Crystal  System  Functional  Remark  Result
amorphous Si₃N₄ with surface densities of 4.3 NH₂ and 4.3 NH per nm²  tricarbonyl(2,3-dimethylbutadiene)ruthenium adsorbed on a full inhibitor layer of acetic acid (bound by AcOH + NH2* → C2H3O2* + NH3; 4.3 per nm²), less one molecule per cell,, simulation cell cross-section 1.16 nm²  r2SCAN+rVV10  not checked against measurements; one patch of a glass that a learned potential made; the slab has a lower form  adsorption energy for molecular (undissociated) adsorption, negative if favourable -0.78 eV
4H-SiC:Ge (P63mc, 0.781% of C sites, [Ge] = 3.8×10²⁰ cm⁻³)  charge-neutral periodic doping, quasicubic site bonded to 4 silicon atoms, cell fixed to the undoped r2SCAN lattice, dopant site symmetry 3m, no spin-orbit interaction  TASK on r2SCAN geometries  not checked against measurements; another form is close in energy, and other methods may prefer it  v_doped/v_undoped (conduction band velocity, supercell folding corrected, at the filling level for one electron per dopant) 0.99; unfolded CB spectral weight at EF assuming 1 e⁻ per dopant 99 %; fraction of conduction-band weight on germanium at the level one electron per dopant would fill to 0.6 %; percentage contribution of the replaced atom to the undoped conduction band, at the level it would fill to if each dopant gave one electron 0.4 %
β-ZrF₄ (100) facet  reaction Zr(OCH3)3* + F* + CH3OH(g) → Zr(OCH3)4* + HF(g) at a top Zr atom (originally bonded to 6 F), 1.54 nm^2 surface supercell  HSE06-D3(BJ)//r2SCAN+rVV10  not checked against measurements; a state may be metastable  ΔE of ligand uptake 0.47 eV
amorphous Al₂O₃ bearing 7.2 OH groups per square nanometer  O atom (bonded to C and Hf, and to Al of the surface; O-C 1.42 Å, O-Hf 2.33 Å, O-surface Al 1.85 Å) of intact adsorbed Hf(OMe)4, 0.90 nm⁻² coverage  r2SCAN ΔSCF on r2SCAN+rVV10 geometries  its lab check passed, but had no case like this; one small patch, and a learned potential made the glass; the surface is metastable, as it has a lower form; partly dissociated, with a bond stretched by over 18%; a bond of the surface opens  O 1s XPS binding energy referred to the vacuum level of the surface before adsorption and calibrated to a single measured peak 536.57 eV; O 1s binding energy shift relative to the substrate peak 0.54 eV; initial-state component of the O 1s binding energy shift with respect to the substrate line 0.28 eV; O 1s XPS shift due to final-state effects, measured from the substrate's own peak 0.26 eV